DFT-r2SCAN gives SrIn₂Al₂ intermetallic (I4/mmm) a plasma frequency of 4.36 eV, a rms Fermi velocity of 9.83 ×10⁵ m/s, a resistivity times mean free path of 27.1 ×10⁻¹⁶ Ω m², a lowest plasma frequency of 2.67 eV, a highest plasma frequency of 5.00 eV and a resistivity times mean free path along best axis of 21.3 ×10⁻¹⁶ Ω m².

DFT-r2SCAN predicts that Y8Ru3Pt2 (Cmmm) has a plasma frequency of 2.85 eV, a rms Fermi velocity of 3.81 ×10⁵ m/s, a resistivity times mean free path of 24.8 ×10⁻¹⁶ Ω m², a lowest plasma frequency of 2.52 eV, a highest plasma frequency of 3.23 eV and a resistivity times mean free path along best axis of 21.1 ×10⁻¹⁶ Ω m².